First-principles data

formula, space group, theory, colour CIELAB (L*), colour CIELAB (a*), colour CIELAB (b*), colour CIELAB (C*)
ScNiRu2B, P4/mmm, DFT-r2SCAN, 77, 0.00, 0.00, 0.00
Ni3 Rh1, C2/m, DFT-r2SCAN, 87, 0.00, -1, 1
Ge3 I5 La6, C2/m, r²SCAN+rVV10, 59, 1, -1, 1
Ag4 Ba3 Ge2, C2/m, DFT-r2SCAN, 78, -2, 22, 22
Hg11 K3, Immm, DFT-r2SCAN, 74, 1, -9, 9
ordered Mg0.5Zn0.5, Cmmm, DFT-r2SCAN, 92, 3, -1, 3
Ba3 Cu2 In9, Immm, DFT-r2SCAN, 83, 0.00, 1, 1
Pd1 Pt1 Sn1 Sr1, R3m, DFT-r2SCAN, 77, 1, 14, 14
Ca1 Ga2 In1, P4/mmm, DFT-r2SCAN, 93, 0.00, 0.00, 0.00
Hf3Pd5, P4/mmm, DFT-r2SCAN, 66, 1, -1, 1
Ni1 Pd1 Sc3, P21/m, DFT-r2SCAN, 75, 2, 9, 9
D019 trinickel aluminide, -, DFT-r2SCAN, 84, 1, 5, 5
Pd5 Si1, C2/m, DFT-r2SCAN, 83, 0.00, 5, 5
Al12 Au1 Y4, Im-3m, DFT-r2SCAN, 83, -1, 0.00, 1
Ca1 Cu2 Ni1, R3m, DFT-r2SCAN, 79, 1, 2, 2
Ga6 Ir5 Rh1, Cmmm, DFT-r2SCAN, 74, 1, 0.00, 1
Ba1 N1 Pd1, P42/mmc, DFT-r2SCAN, 52, 5, -1, 5
Cu1 Ni2 Pt3, P4/mmm, DFT-r2SCAN, 85, 2, 3, 4
Ba4AgIn, P4/mmm, DFT-r2SCAN, 74, 1, 11, 11
Ni2 S1, C2/c, DFT-r2SCAN, 79, -3, 4, 5
Au1 Pt1 Zn2, Pmmm, DFT-r2SCAN, 80, 2, 10, 11
Nb1 Ni1 Pt1 Ru1, Pmmm, DFT-r2SCAN, 84, 0.00, 1, 1
YScIr2Ga4, Amm2, DFT-r2SCAN, 77, 4, 6, 7
In1 Rh5 Y2 Zn2, P4/mbm, DFT-r2SCAN, 78, 2, 8, 8